DFT results

Ti3WP2O12 (R-3c) | HSE | mean atomic volume: 15.1 Å3/atom